Simulation summary

Ag5Br7 (P-1) was studied in r2SCAN+rVV10, where its ρ × λ (worst axis) equals 211 ×10⁻¹⁶ Ω m².